DFT results

BiSrK (P63/mmc, No. 194), (10-10) slab, slab thickness = 10.2 Å by DFT (PBEsol) => electron work function 3.52 eV
Pd6Ba2BSb (C2/m, No. 12), neutral vacancy on the Ba sublattice, 30-atom simulation cell, with respect to the elemental phases by MACE-MPA-0 (machine-learned potential) => formation energy 3.10 eV